| Compound | Symmetry | Case | Method | Remark | Result |
|---|---|---|---|---|---|
| Ti2WAl | Fm-3m, No. 225 | Nb replacing Ti (Nb_Ti), 1 in 16 | r2SCAN+SOC | - | substitution energy 0.19 eV |
| ZrCoZn | P31m, No. 157 | Ru replacing Co (Ru_Co) (9-fold site), 1 in 9 | HSE06 hybrid DFT | - | density of states within about 0.4 eV of the Fermi level 0.550 states/eV per atom |
| AcSbOSe2 | P4/nmm, No. 129 | 2D sheet, 1 layer | r2SCAN+rVV10 | - | ionization potential 5.16 eV |
| Ra2LuMoO6 | Fm-3m, No. 225 | (110) surface plane, 11.8 Å film | r2SCAN meta-GGA | - | density of states within about 0.2 eV of the Fermi level 0.560 states/eV per atom |
| RuNi4 | I4/m, No. 87 | (110) surface plane, 4.0 Å film | r2SCAN meta-GGA | - | density of states within about 0.2 eV of the Fermi level 1.920 states/eV per atom |
| Sc10Ge4N3 | I4/mmm | neutral N vacancy (site 1 of 2), 34-atom cell, from the pure elements | DFT (PBEsol) | - | formation energy 4.73 eV |
| In3Ga2As4Sb | Cm, No. 8 | neutral Ga-on-In antisite (Ga_In) (site 2 of 3), 30-atom cell | HSEsol | - | calculated widest gap near the Fermi level 0.350 eV; calculated gap between filled and empty levels 0.350 eV |
| La4Te2SeS | P2/m, No. 10 | I replacing Se (I_Se), 1 in 4 | r2SCAN meta-GGA | - | lattice constant a 7.674 Å; lattice constant b 4.405 Å; lattice constant c 7.738 Å; mean distance from the doped site to its 6 nearest neighbours 3.179 Å; change in volume per atom 1.163 % |
| SrBiO2Br | P21/m, No. 11 | (010) surface plane, 6.4 Å film | MACE-MPA-0 (machine-learned potential) | doubtful: the cell's symmetry or starting geometry may have kept it from a lower structure | surface energy 0.49 J/m2 |
| Th3Pt4 | R-3, No. 148 | neutral Pt vacancy (V_Pt) (site 3 of 3), 28-atom cell | HISS | - | density of states within about 0.4 eV of the Fermi level 0.491 states/eV per atom |
| Co3Si | P63/mmc, No. 194 | - | r2SCAN meta-GGA | doubtful: a missing or small moment may come from starting with too little spin, or none | density of states within about 0.4 eV of the Fermi level 1.061 states/eV per atom |
| Zr2AsN | P4/mmm, No. 123 | - | DFT (PBEsol) | - | lowest optical phonon at the zone centre (negative if imaginary) -132.4 cm⁻¹ |
| CoV | Pm-3m, No. 221 | - | r2SCAN meta-GGA | - | magnetic moment 0.98 μB/atom |
| Ge2BiGaTe5 | R3m | neutral Bi vacancy, 36-atom cell, from the pure elements | PET-OMat-S (machine-learned potential) | doubtful: it includes the strain energy of another functional's geometry | formation energy 1.27 eV |
| Ti4CrAlN2 | P-6m2 | (11-20) surface, 4.4 Å film | r2SCAN meta-GGA | - | density of states within about 0.2 eV of the Fermi level 0.591 states/eV per atom; spin polarisation near the Fermi level 1.05 %; largest spin moment on one atom 2.935 μB |
| MgAl2Se4 | R-3m | sheet, 2 layers | rVV10 | - | hole mass (harmonic mean over directions) 0.556 m_e |
| Sc3Ru2Cu | P4/mmm, No. 123 | (110) surface plane, 4.5 Å film | r2SCAN meta-GGA | - | surface energy 1.79 J/m2 |
| MnFeSi2 | Fm-3m, No. 225 | Ni replacing Mn (Ni_Mn), 1 in 8 | r2SCAN+rVV10 | - | substitution energy -0.80 eV |
| Ba2MnO3 | C2/c | - | r2SCAN+rVV10 | not the ground state; doubtful: it includes the strain energy of another functional's geometry | formation energy -2.60 eV/atom |
| LiScIrSb | F-43m | (110) surface, 4.5 Å film | vdW-DF3-opt2 | - | work function 2.84 eV |
| ScRhSi3 | Cmmm, No. 65 | (100) surface plane, 5.9 Å film | r2SCAN meta-GGA | - | density of states within about 0.2 eV of the Fermi level 0.592 states/eV per atom |
| YRh2B2C | Fmmm, No. 69 | - | HSE06 hybrid DFT | - | volume 12.1 Å³/atom |
| Sc3As2Se | C2/m, No. 12 | Sn replacing As (Sn_As), 1 in 10 | r2SCAN meta-GGA | - | density of states within about 0.4 eV of the Fermi level 0.289 states/eV per atom |
| MnFe2Ni3 | P4/nmm, No. 129 | (100) surface plane, 3.5 Å film | DFT (PBEsol) | - | work function 4.62 eV |